First-principles data

[PBEsol+D3] ordered AlAs₀.₇₅P₀.₂₅ in P-43m: effective mass of electrons = 0.29 m_0